DFT results

Crystal	Case	Theory	Remark	Result
Si2H6 adsorbed on the Mo(110) surface precovered with 3.6 × 10^14 Br atoms/cm²	A = 1.12 nm²	r2SCAN+rVV10//rev-vdW-DF2	the same calculation in rev-vdW-DF2 missed its lab check on clean surfaces; an adsorbate has partly split; it may split as it lands	adsorption energy (negative values indicate binding) -4.35 eV
CH3 on Al/Sc-terminated Al3Sc(111) with 10.3 preadsorbed Sc atoms per nm²	A = 1.16 nm²	RPBE//rev-vdW-DF2	the same calculation in rev-vdW-DF2 missed its lab check on clean surfaces	adsorption energy (negative values indicate binding) -2.27 eV; E_ads − E_ads(clean surface), positive if weaker -0.61 eV
B2H6 adsorbed on the clean GaN(10-10) surface	molecularly adsorbed at 1.01 per nm²	HSE06-D3//r2SCAN+rVV10	not checked against measurements; at best metastable, as a reacted form is lower in r2SCAN+rVV10	E_ads (negative for stable adsorption) -0.72 eV
Ru(chd)(CO)3 adsorbed on Al-terminated RuAl(100) precovered with 1.2 chd per nm²	1.61 nm² cell, chd: 1,3-cyclohexadiene	rev-vdW-DF2	this method missed its lab check on clean surfaces	adsorption energy (negative values indicate binding) -1.38 eV; E_ads − E_ads(clean surface), positive if weaker -0.14 eV
Ir(CH2CHCH2)(CO)3 adsorbed on Ir(211) precovered with 7.7 O per nm²	1.82 nm² cell	optB88-vdW//rev-vdW-DF2	the same calculation in rev-vdW-DF2 missed its lab check on clean surfaces; an adsorbed state may be short-lived; it may split as it lands	adsorption energy (negative values indicate binding) -2.20 eV; E_ads − E_ads(clean surface), positive if weaker 1.63 eV
dicobalt hexacarbonyl tert-butylacetylene adsorbed on a free monolayer of WS2	molecularly adsorbed at 0.72 per nm²	ωB97M-V//r2SCAN+rVV10	not checked against measurements	E_ads (negative for stable adsorption) -0.94 eV
W(CH3)6 on Si-terminated tetragonal WSi2(112) with 4.8 preadsorbed I atoms per nm²	A = 1.24 nm²	RPBE//rev-vdW-DF2	the same calculation in rev-vdW-DF2 missed its lab check on clean surfaces	adsorption energy (negative values indicate binding) 0.18 eV; E_ads − E_ads(clean surface), positive if weaker -0.20 eV
cyclo[C(CH3)(SiCl3)CHCHCHCH] adsorbed on Si-terminated ZrSi2(021) (axes c < a < b)	-	optB88-vdW//rev-vdW-DF2	the same calculation in rev-vdW-DF2 missed its lab check	adsorption energy (negative values indicate binding) -1.17 eV; ΔE_form (ref. CH4(g), SiH4(g), HCl(g), H2(g)) 2.73 eV